1. tetragonal PdAu2Ag2Sb in P-4m2, tetragonal: DFT (LDA) near-Fermi-level density of states (DOS, window half-width ≈ 0.2 eV) 0.417 states/eV per atom
2. rhombohedral ScZrH4 in R-3m, rhombohedral: DFT-PBEsol near-Fermi-level density of states (DOS, window half-width ≈ 0.2 eV) 0.252 states/eV per atom
3. PbSi3CGe3 in Cm: DFT-PBEsol (remark: doubtful) near-Fermi-level density of states (DOS, window half-width ≈ 0.2 eV) 0.056 states/eV per atom
4. AgCuIn2 in P4mm: MS2 near-Fermi-level density of states (DOS, window half-width ≈ 0.2 eV) 0.392 states/eV per atom
5. trigonal InGa3Sb3As in P3m1, trigonal: DFT (r2SCAN) near-Fermi-level density of states (DOS, window half-width ≈ 0.2 eV) 0.045 states/eV per atom
6. La2Ni2In in P4/mbm, +3.38% shear strain between [100] and [001]: DFT (LDA) near-Fermi-level density of states (DOS, window half-width ≈ 0.2 eV) 0.656 states/eV per atom
7. TiPtSi2 in P4/mmm: DFT-PBE near-Fermi-level density of states (DOS, window half-width ≈ 0.2 eV) 0.595 states/eV per atom, ⟨vF⟩ 4.300 10⁵ m/s
8. CaPd2Si2 in I4/mmm: PW91 near-Fermi-level density of states (DOS, window half-width ≈ 0.2 eV) 0.516 states/eV per atom